Pb3S4SeSn3Te in Cm
functional: GGA-PBEsol
average distance d_avg from Se to the 6 nearest atoms: 3.014 Å
average distance d_avg from Te to the 6 nearest atoms: 3.103 Å

As2Bi3Ca3PSe3 in Cm
functional: HSE
average distance d_avg from Se to the 6 nearest atoms: 3.035 Å

Ag4Hf2S4SeTe in Cm
functional: HSE
average distance d_avg from Se to the 6 nearest atoms: 2.879 Å
average distance d_avg from Te to the 6 nearest atoms: 2.994 Å

MgCd2STeSe in C2/c
functional: r²SCAN
average distance d_avg from Se to the 6 nearest atoms: 2.863 Å
average distance d_avg from Te to the 6 nearest atoms: 2.948 Å

Li2MgS3SeZr in Pm
functional: GGA-PBEsol
average distance d_avg from Se to the 6 nearest atoms: 2.666 Å
average distance d_avg from S to the 6 nearest atoms: 2.608 Å

As2Bi3Ca3PSSe2 in P1
functional: HSE
average distance d_avg from Se to the 6 nearest atoms: 3.022 Å